We ran r²SCAN+rVV10 on the etch step (*NH)2(*O)SiF + HCl(g) → (*NH)2SiClF + *OH (HCl breaking the Si-O back bond; NH in place of two of the site's O neighbours) on α-cristobalite SiO2(101) slab terminated by 4.9 single Si–OH groups per nm² of surface (1.63 nm² slab model) (remark: charges from the smooth valence density) and found that its q_Bader(reacting O) at the TS is -1.57 e, its q_Bader(reacting Si) at the TS is 3.13 e, its q_Bader(reacting Cl) at the TS is -0.71 e and its q_Bader(reacting H) at the TS is 0.69 e.
When the reaction O-[C2H6ClSi]* + MoO2Cl2 → O-MoO2Cl* + [C2H6ClSi]Cl at a full inhibitor layer of dichlorodimethylsilane (bound by SiMe2Cl2 + H* → SiC2H6Cl* + HCl; 3.6 per nm²) on OH-terminated amorphous Al2O3 (7.2 OH nm⁻²) (slab cell with a surface area of 1.11 nm²) is calculated with r²SCAN+rVV10 (remark: one patch of a glass that a learned potential made; the slab has a lower form), the Bader partial charge on the reacting O atom in the transition-state structure is -1.34 e, the Bader partial charge on the reacting Si atom in the transition-state structure is 2.92 e, the Bader partial charge on the reacting Mo atom in the transition-state structure is 2.59 e and the Bader partial charge on the reacting Cl atom in the transition-state structure is -0.72 e.